First-principles data

- film of orthorhombic Ag₃Sn(100) on cubic RbMnF₃(111): r²SCAN+rVV10 with HSE06 band edges (remark: this method failed a lab check: a barrier's change between two metals on one substrate) electron barrier 3.05 eV, hole barrier 2.44 eV
- TiGa3 on β-Ga2O3(100): r²SCAN with HSE06 band edges (remark: this method failed its lab check) electron barrier 0.09 eV, hole barrier 4.10 eV
- Ni(111) on top of BaWO₄(101): r²SCAN+rVV10 with HSE06 band edges electron barrier 2.17 eV
- LaSn₃/InAlAs₂(001) metal-semiconductor junction: r²SCAN with HSE06 band edges (remark: this method failed its lab check) electron barrier 0.22 eV, hole barrier 1.14 eV